{"compound": "WSe2:Ta ([Ta] = 10^19.3 cm⁻³, growth temperature 1100 °C, anion share 0.75)", "method": "Our DFT code (r2SCAN)", "remark": "in holes, at the solubility limit", "doping limit in cm⁻³ (log10)": 21.01}
{"compound": "GaAs, doped with 10^20 cm⁻³ Be, grown at 900 °C with anion share 0.65", "method": "HSE (33% exact exchange) defect energies in mass action", "remark": "in holes, at the solubility limit", "doping limit in cm⁻³ (log10)": 20.01}
{"compound": "BAs:Be ([Be] = 10^18.75 cm⁻³, growth temperature 900 °C, anion share 1)", "method": "VASP (PBEsol with hybrid band edges)", "remark": "in holes, at the solubility limit", "doping limit in cm⁻³ (log10)": 19.22}
{"compound": "B-doped Si (10^18.5 cm⁻³) grown at 1200 °C", "method": "Our DFT code (r2SCAN)", "remark": "in holes, at the solubility limit", "doping limit in cm⁻³ (log10)": 20.15}
{"compound": "4H-SiC, doped with 10^20.3 cm⁻³ Al, grown at 2100 °C with anion share 1", "method": "HSE06 defect energies in mass action", "remark": "in holes, at the solubility limit", "doping limit in cm⁻³ (log10)": 19.20}
{"compound": "gallium-doped Ge–50% Si alloy grown at 900 °C with a dopant concentration of 10^19.5 cm⁻³", "method": "HSE (25% exact exchange in Si, 33% in Ge) defect energies with mass action", "remark": "in holes, at the solubility limit", "doping limit in cm⁻³ (log10)": 20.28}
{"compound": "zinc-doped InAs containing 47 mol% GaAs, with a dopant concentration of 10^16.1 cm⁻³, after growth in 10^−1 bar of hydrogen at 750 °C and anion share 0.75 followed by annealing at 400 °C", "method": "VASP (PBEsol)", "remark": "in holes, at the solubility limit", "doping limit in cm⁻³ (log10)": 20.64}
{"compound": "MoSe2:Nb ([Nb] = 10^19.3 cm⁻³, growth temperature 800 °C, anion share 0.75)", "method": "VASP (PBEsol)", "remark": "in holes, at the solubility limit", "doping limit in cm⁻³ (log10)": 20.97}
{"compound": "lithium-doped SnSe with a dopant concentration of 10^19 cm⁻³, annealed at 275 °C after growth at 450 °C, an anion share of 1 and a hydrogen partial pressure of 10^−2.5 bar", "method": "VASP (PBEsol with hybrid band edges)", "remark": "in holes, at the solubility limit", "doping limit in cm⁻³ (log10)": 19.62}
{"compound": "Ga-doped Si (10^19.78 cm⁻³) grown at 1200 °C", "method": "HSE (25% exact exchange in Si, 33% in Ge) defect energies with mass action", "remark": "in holes, at the solubility limit", "doping limit in cm⁻³ (log10)": 20.06}
{"compound": "GaAs:Zn (45% AlAs, [Zn] = 10^19.7 cm⁻³, growth temperature 900 °C, anion share 0.7)", "method": "VASP (PBEsol with hybrid band edges)", "remark": "in holes, at the solubility limit", "doping limit in cm⁻³ (log10)": 19.75}
{"compound": "Al-doped Ge (10^19.8 cm⁻³) grown at 900 °C", "method": "VASP (PBEsol with hybrid band edges)", "remark": "in holes, at the solubility limit", "doping limit in cm⁻³ (log10)": 20.46}
{"compound": "ZnTe with dopant densities of 10^17.5 cm⁻³ for As and 10^17.4 cm⁻³ for O after growth at 700 °C with anion share 0", "method": "VASP (PBEsol)", "remark": "in holes, at the solubility limit", "doping limit in cm⁻³ (log10)": 18.11}
{"compound": "CdTe:As (10% MgTe, [As] = 10^17.4 cm⁻³, growth temperature 420 °C, anion share 0.2)", "method": "Our DFT code (r2SCAN)", "remark": "in holes, at the solubility limit", "doping limit in cm⁻³ (log10)": 18.06}
{"compound": "GaAs:Zn ([Zn] = 10^18.7 cm⁻³, growth temperature 800 °C, anion share 0)", "method": "Our DFT code (r2SCAN)", "remark": "in holes, at the solubility limit", "doping limit in cm⁻³ (log10)": 19.81}
{"compound": "GaSb:Zn ([Zn] = 10^20.53 cm⁻³, growth temperature 700 °C, anion share 0.5)", "method": "VASP (PBEsol with hybrid band edges)", "remark": "in holes, at the solubility limit", "doping limit in cm⁻³ (log10)": 20.33}
{"compound": "Ga-doped Ge (10^19.25 cm⁻³) grown at 900 °C", "method": "Our DFT code (r2SCAN)", "remark": "in holes, at the solubility limit", "doping limit in cm⁻³ (log10)": 20.94}
{"compound": "magnesium-doped GaP with a dopant concentration of 10^18.3 cm⁻³, annealed at 625 °C after growth at 800 °C, an anion share of 0.9 and a hydrogen partial pressure of 10^−1.5 bar", "method": "VASP (PBEsol)", "remark": "in holes, at the solubility limit", "doping limit in cm⁻³ (log10)": 18.21}
{"compound": "SnS:Na ([Na] = 10^18.8 cm⁻³, growth temperature 275 °C, anion share 1)", "method": "VASP (PBEsol with hybrid band edges)", "remark": "in holes, at the solubility limit", "doping limit in cm⁻³ (log10)": 19.61}
{"compound": "GaSb, doped with 10^18.4 cm⁻³ Be, grown at 450 °C with anion share 0.7", "method": "Our DFT code (r2SCAN)", "remark": "in holes, at the solubility limit", "doping limit in cm⁻³ (log10)": 20.31}
{"compound": "GaSe:Be ([Be] = 10^17.45 cm⁻³, growth temperature 750 °C, anion share 1)", "method": "Our DFT code (r2SCAN)", "remark": "in holes, at the solubility limit", "doping limit in cm⁻³ (log10)": 16.92}
{"compound": "CuGaSe2 grown at 950 °C (anion share 0, Cu share 0.4) with Be at a doping level of 10^20.2 cm⁻³", "method": "Our DFT code (r2SCAN)", "remark": "in holes, at the solubility limit", "doping limit in cm⁻³ (log10)": 20.44}
{"compound": "GaAs–AlAs alloy (25% AlAs) with beryllium and tellurium doping levels of 10^18.6 and 10^17.55 cm⁻³, respectively, grown at 400 °C (anion share 1, hydrogen pressure 10^−1 bar) and post-annealed at 400 °C", "method": "HSE (33% exact exchange) defect energies in mass action", "remark": "in holes, at the solubility limit", "doping limit in cm⁻³ (log10)": 16.23}
{"compound": "WS2:Nb ([Nb] = 10^20 cm⁻³, growth temperature 1100 °C, anion share 0.9)", "method": "VASP (PBEsol with hybrid band edges)", "remark": "in holes, at the solubility limit", "doping limit in cm⁻³ (log10)": 20.57}
{"compound": "WS2 with 25% MoS2, doped with 10^16.8 cm⁻³ Ta, grown at 800 °C with anion share 1 and 10^−4 bar of hydrogen, annealed at 675 °C", "method": "Our DFT code (r2SCAN)", "remark": "hydrogen from H2 or its compound with the anion, whichever gives it the lower chemical potential; in holes, at the solubility limit", "doping limit in cm⁻³ (log10)": 20.34}
{"compound": "CuScO2 grown at 1100 °C (anion share 0.75, Cu share 1) with Mg at a doping level of 10^20.7 cm⁻³", "method": "VASP (PBEsol with hybrid band edges)", "remark": "in holes, at the solubility limit", "doping limit in cm⁻³ (log10)": 18.75}
{"compound": "Ge, doped with 10^17.7 cm⁻³ Tl, grown at 450 °C", "method": "VASP (PBEsol with hybrid band edges)", "remark": "in holes, at the solubility limit", "doping limit in cm⁻³ (log10)": 13.90}
{"compound": "ZnTe, doped with 10^20.2 cm⁻³ As, grown at 1000 °C with anion share 0.5 and 10^−1 bar of hydrogen, annealed at 500 °C", "method": "VASP (PBEsol with hybrid band edges)", "remark": "in holes, at the solubility limit", "doping limit in cm⁻³ (log10)": 19.23}
{"compound": "MoS2:Nb ([Nb] = 10^19.4 cm⁻³, growth temperature 675 °C, anion share 0.1)", "method": "VASP (PBEsol with hybrid band edges)", "remark": "in holes, at the solubility limit", "doping limit in cm⁻³ (log10)": 18.33}
{"compound": "MoTe2:Nb ([Nb] = 10^18.5 cm⁻³, growth temperature 650 °C, anion share 0.3)", "method": "VASP (PBEsol)", "remark": "in holes, at the solubility limit", "doping limit in cm⁻³ (log10)": 21.05}
{"compound": "MoS2 with 25% WS2, doped with 10^18.5 cm⁻³ Ta, grown at 1100 °C with anion share 0 and 10^−4 bar of hydrogen, annealed at 675 °C", "method": "Our DFT code (r2SCAN)", "remark": "hydrogen from H2 or its compound with the anion, whichever gives it the lower chemical potential; in holes, at the solubility limit", "doping limit in cm⁻³ (log10)": 20.86}
{"compound": "GaAs with 40% GaP, doped with 10^17.9 cm⁻³ Be, grown at 600 °C with anion share 0.4", "method": "Our DFT code (r2SCAN)", "remark": "in holes, at the solubility limit", "doping limit in cm⁻³ (log10)": 19.92}